The point defect Sr_Hf in o-HfO₂ (Pca2₁, #29) was studied in DFT-r2SCAN, where its Bader charge on Sr for defect charge state q = +2 equals 1.62 e and its Bader charge on Sr for defect charge state q = -2 equals 1.58 e.